c-[CCCH(O)CHCHCH]* → CHCHCHCCCHO* on Ir(211) / RPBE//rev-vdW-DF2 (remark: not checked against measurements) / reaction energy (each species adsorbed separately): -0.67 eV
O-terminated TiN(111) (1 ML of O on the sites of the next N layer, with H on one third of the O atoms), B atom (bonded to 3 Cl, and to O of the surface) of intact adsorbed BCl3, coverage = 1.08/nm2 / PBEsol ΔSCF on r2SCAN+rVV10 geometries (remark: its lab check passed, but had no case like this; an idealized termination) / core-level B 1s binding energy (from the Fermi level, calibrated to one measured line): 193.05 eV
wurtzite-type GaN with lutetium substituted on 16.7% of the cation sites, (0001) film, +1% epitaxial strain, one Ga₄₀Lu₈N₄₈ SQS supercell / r2SCAN+rVV10 / mean Born effective charge of Ga (perpendicular to c): 2.69 e / mean Born effective charge of Ga (along c): 2.78 e / mean Born effective charge of Lu (perpendicular to c): 2.82 e / mean Born effective charge of Lu (along c): 3.25 e / mean Born effective charge of N (perpendicular to c): -2.71 e / mean Born effective charge of N (along c): -2.86 e
gas-phase ion-pair dissociation e⁻ + SnClI₂ → SnClI⁺ + I⁻ + e⁻ / PBE0-D3(BJ)//ωB97X-D3(BJ) (remark: not checked against measurements) / thermochemical threshold energy at 0 K: 7.19 eV
alpha-quartz germanium dioxide, point defect V_Ge, charge -3, spin 1/2, about C1 symmetry, nucleus: O with 2 Ge at 1.74 to 1.91 Å, part of the defect, 3.72 Å from the atom with the most spin / hybrid DFT (HSE06) (remark: this charge is never the stable one) / principal ¹⁷O hyperfine value (smallest in size): 0.22 MHz / principal ¹⁷O hyperfine value (middle in size): 0.23 MHz / principal ¹⁷O hyperfine value (largest in size): -0.46 MHz / core-polarization part of the isotropic ¹⁷O hyperfine coupling: 0.03 MHz
elementary step cyclo[CH₂CH₂CH₂CH₂CH₂CH₂]* → cyclo[CH₂CH₂CH₂CH₂CH₂CH]* + H* on the Mo(321) surface / RPBE//rev-vdW-DF2 / energy of the transition state relative to the gas-phase reactant: 1.04 eV
ordered Hf₀.₅Zr₀.₅O₂ (space group P2₁), point defect Zn_Hf, chemically ordered alloy / DFT (r2SCAN) / Bader charge of the Zn atom (defect charge 0): 1.40 e / Bader charge of the Zn atom (defect charge -2): 1.40 e
aqueous half-reaction [Co(C2H7NO)(H2O)4]³⁺ + e⁻ ⇌ [Co(C2H7NO)(H2O)4]²⁺, ligand, in any protonation state: ethanolamine / r2SCAN-D4/SMD//B3LYP-D4 with no outer waters and a literature proton hydration energy (remark: the same calculation in ωB97M-V/SMD missed its lab check; the method's mean absolute error on like measurements is 0.26 V) / standard reduction potential vs SHE: 1.49 V
amorphous InGaZnO₄, O atom (bonded to 1 In, 1 Ga and 1 Zn; 3.02 Å from the defect) at an O vacancy (charge 0; the missing O was bonded to 1 In and 3 Zn; nearest metals Zn at 1.7 Å, Zn at 1.9 Å, In at 2.0 Å, Zn at 2.5 Å and Ga at 3.5 Å) / DFT (r2SCAN) (remark: such values missed their lab check; a learned potential made the glass; it may ionize in a larger cell; the sign means little, as η is near 1) / quadrupole coupling C_Q of ¹⁷O: 5.30 MHz / field-gradient asymmetry η: 0.97
Si₀.₅Ge₀.₅(100)-(2×1), one Cl per dimer atom, with 1.6 Cl per nm² then replaced by F, simulation cell with a 1.23 nm² cross-section parallel to the surface / r2SCAN+rVV10 (remark: one random arrangement of the alloy) / number of broken back bonds in the cell: 0.0
Si-doped antipolar orthorhombic Pbca Hf₀.₅Zr₀.₅O₂ with 6.25% of the cation sites occupied by Si, film constrained in plane to the (001) net of the polar phase, biaxially strained by -2%, own lowest-energy orientation, alloy modeled by one Hf₁₅Zr₁₅Si₂O₆₄ SQS / r2SCAN+rVV10 (remark: not checked against measurements) / shortest edge of the pseudocubic cell: 4.922 Å / middle edge of the pseudocubic cell: 5.095 Å / longest edge of the pseudocubic cell: 5.188 Å
CH₃C(O)OOH + Si(OH)(GeH₃)₃ reaction yielding CH₃COOH + Si(OH)(GeH₃)₂(OGeH₃) in water, pure water as a continuum only, non-dissociated solutes at 1 mol/L / DLPNO-CCSD(T)/CBS//B3LYP-D4 plus ωB97M-V/SMD solvation (remark: checked against only a few measurements) / Gibbs energy of reaction at 25 °C: -452.2 kJ/mol
gaseous tin tetrabromide (SnBr4), Sn atom (bonded to 4 Br), gas phase, single molecule / r2SCAN ΔSCF on r2SCAN+rVV10 geometries (remark: its calibration, in a metal, may not carry over) / core-level Sn 3d5/2 binding energy (from the vacuum level, calibrated to one measured line): 494.53 eV
gaseous AgCl(N2), name: chloro(dinitrogen)silver / ωB97M-V//ωB97X-D3(BJ) / change in the cation's energy on relaxing from the neutral's geometry: -0.08 eV
amorphous HfO₂ surface bearing 6.7 OH groups per nm², reaction Hf(NMe2)4 → HfC8H24N4(H)* (in which the surface's O-H bond parts, with what it took from the surface in brackets; Hf(NMe2)4 = tetrakis(dimethylamido)hafnium) at a full inhibitor layer of butylphosphonic acid (bound by BuPO3H2 + OH* → PC4H10O3* + H2O; 3.3 per nm²), cell footprint 1.19 nm² / rev-vdW-DF2//r2SCAN+rVV10 (remark: not checked against measurements; a product has no bond to the surface, and might desorb; one patch of a glass that a learned potential made) / reaction energy (from the separated reactants to the adsorbed products): 0.35 eV
amorphous phase of In-Ga-Zn-O with 1:1:2 cation stoichiometry, Ga atom (bonded to 4 O; 3.97 Å from the defect) at interstitial H (charge +1; as a hydroxyl; nearest metals Ga at 2.4 Å, Zn at 2.5 Å, Ga at 3.2 Å, In at 3.3 Å and In at 3.6 Å) / HSE06 on r2SCAN geometries (remark: such values missed their lab check; a learned potential made the glass) / quadrupole coupling C_Q of ⁷¹Ga: 6.7 MHz